Simulation summary

formula	symmetry	method	aggregate shear-wave velocity VS [km/s]	Debye temperature ΘD from the average sound velocity [K]
Zn2SnGePAs3	P1, #1	GGA-PBEsol	2.694	313.9
Lu3Sc3TaO12	R3	MACE-MPA-0 (machine-learned potential)	3.071	442.2